[HSE06] hexagonal GeO2, iridium replacing germanium, 1 in 9: lattice parameter a = 5.026 Å, unit-cell edge length c = 5.907 Å, avg. dopant–NN distance (4 neighbors) = 1.888 Å, ΔV/V (per-atom volumes) = 1.196 %
[r2SCAN+D3(BJ)] monoclinic IrSnSe4 (C2/m, No. 12), sulfur replacing selenium (next to 1 Ir and 2 Sn), 1 in 24: lattice parameter a = 11.50 Å, lattice parameter b = 3.707 Å, unit-cell edge length c = 6.635 Å, avg. dopant–NN distance (3 neighbors) = 2.514 Å, ΔV/V (per-atom volumes) = -0.496 %
[r²SCAN] triclinic Y3RhSi3 (P-1, No. 2), bismuth replacing silicon (next to 1 Rh, 1 Si and 7 Y), 1 in 12: lattice parameter a = 4.247 Å, lattice parameter b = 5.737 Å, unit-cell edge length c = 13.02 Å, avg. dopant–NN distance (9 neighbors) = 3.051 Å, ΔV/V (per-atom volumes) = 2.496 %
[HSE06] orthorhombic Cu2ZnSiS4 (Pmn21, No. 31), titanium replacing silicon, 1 in 4: lattice parameter a = 7.408 Å, lattice parameter b = 6.492 Å, unit-cell edge length c = 6.177 Å, avg. dopant–NN distance (4 neighbors) = 2.270 Å, ΔV/V (per-atom volumes) = 1.318 %
[r²SCAN] trigonal Rh2Pt7 (P-31m, No. 162), cobalt replacing platinum (next to 6 Pt and 6 Rh), 1 in 21: lattice parameter a = 4.781 Å, unit-cell edge length c = 6.779 Å, avg. dopant–NN distance (12 neighbors) = 2.707 Å, ΔV/V (per-atom volumes) = -0.280 %
[r²SCAN] hexagonal Ti4InN3 (P63/mmc, No. 194), phosphorus replacing nitrogen (site 2 of 2), 4.17% P: lattice parameter a = 3.047 Å, avg. dopant–NN distance (6 neighbors) = 2.268 Å, ΔV/V (per-atom volumes) = 1.766 %
[PBEsol] trigonal SnNi2Se3 (P-3m1, No. 164): lattice parameter a = 7.082 Å, unit-cell edge length c = 5.057 Å, crystal density = 7.151 g/cc, average nearest-neighbor distance = 2.402 Å, mean separation ⟨d⟩ between selenium and its 3 closest neighbors = 2.369 Å
[r²SCAN] tetragonal ordered Mg2.5Zn0.5Ga2 (P4/mmm, No. 123): lattice parameter a = 3.288 Å, unit-cell edge length c = 16.99 Å
[HSE06] rhombohedral ZnInPS (R3m, No. 160): lattice parameter a = 4.043 Å, unit-cell edge length c = 19.59 Å, crystal density = 4.368 g/cc, average nearest-neighbor distance = 2.416 Å, smallest interatomic separation = 2.358 Å
[r²SCAN] monoclinic In2AlAs2Sb (Cm, No. 8): lattice parameter a = 14.32 Å, lattice parameter b = 4.311 Å, unit-cell edge length c = 6.104 Å
[r²SCAN] tetragonal Zr2TiC3 (I4/mmm, No. 139): lattice parameter a = 3.262 Å, unit-cell edge length c = 13.76 Å
[r²SCAN] cubic Ag4TeO4S (P213, No. 198), silicon replacing sulfur, 1 in 4: lattice parameter a = 8.727 Å, avg. dopant–NN distance (4 neighbors) = 1.638 Å, ΔV/V (per-atom volumes) = -0.573 %
[r²SCAN] monoclinic Ti2IrSi2 (C2/m, No. 12): lattice parameter a = 9.738 Å, lattice parameter b = 3.863 Å, unit-cell edge length c = 8.996 Å, crystal density = 7.658 g/cc, average nearest-neighbor distance = 2.445 Å, lattice angle β of the conventional cell = 118.1 degrees
[r²SCAN] tetragonal CrPt6Ga (P4/mmm, No. 123): lattice parameter a = 3.909 Å, unit-cell edge length c = 7.794 Å
[r²SCAN] rhombohedral ordered Ge0.75Si0.25 (R-3, No. 148), manganese replacing silicon, 1 in 16: lattice parameter a = 9.737 Å, unit-cell edge length c = 5.932 Å, avg. dopant–NN distance (4 neighbors) = 2.465 Å, ΔV/V (per-atom volumes) = -0.262 %
[r²SCAN] trigonal ordered In0.25Al0.75As (P3m1, No. 156): lattice parameter a = 4.076 Å, unit-cell edge length c = 13.44 Å
[r²SCAN] monoclinic Ti2Ni3Si4 (P21/c, No. 14): lattice parameter a = 7.133 Å, lattice parameter b = 6.654 Å, unit-cell edge length c = 5.029 Å
[r²SCAN] NbSn2S6, 2D slab: lattice parameter a = 6.363 Å, out-of-plane distance between the outermost atoms = 2.852 Å
[r²SCAN] Ta3Ir (Pm-3n): lattice parameter a = 5.145 Å, crystal density = 17.92 g/cc, average nearest-neighbor distance = 2.649 Å, mean separation ⟨d⟩ between iridium and its 12 closest neighbors = 2.876 Å
[PBEsol] orthorhombic Ir3Co (Pmmm, No. 47), ruthenium replacing cobalt, 12.5% Ru: lattice parameter a = 2.676 Å, lattice parameter b = 3.736 Å, unit-cell edge length c = 5.314 Å, avg. dopant–NN distance (12 neighbors) = 2.657 Å, ΔV/V (per-atom volumes) = 0.589 %
[r2SCAN+D3(BJ)] 1T-TaS2: lattice parameter a = 3.364 Å, unit-cell edge length c = 5.922 Å, crystal density = 7.011 g/cc, average nearest-neighbor distance = 2.465 Å, mean interlayer spacing ⟨d⟩ = 5.922 Å; vs experiment: a = 3.36, c = 5.9 Å (1T, 298 K, powder X-ray diffraction), density = 7.16 g/cm³ (1s, x-ray)
[r²SCAN] hexagonal CaPd4Ga6 (P-6m2, No. 187), nickel replacing palladium (9-fold site), 1 in 12: lattice parameter a = 7.308 Å, unit-cell edge length c = 3.986 Å, avg. dopant–NN distance (9 neighbors) = 2.500 Å, ΔV/V (per-atom volumes) = -1.397 %
[r²SCAN] cubic Hf3Si (Pm-3n, No. 223), germanium replacing silicon, 25% Ge: lattice parameter a = 5.385 Å, avg. dopant–NN distance (12 neighbors) = 3.049 Å, ΔV/V (per-atom volumes) = 0.774 %
[r²SCAN] cubic Co3GaC (Pm-3m, No. 221), aluminum replacing gallium, 1 in 7: lattice parameter a = 3.694 Å, avg. dopant–NN distance (12 neighbors) = 2.604 Å, ΔV/V (per-atom volumes) = -0.105 %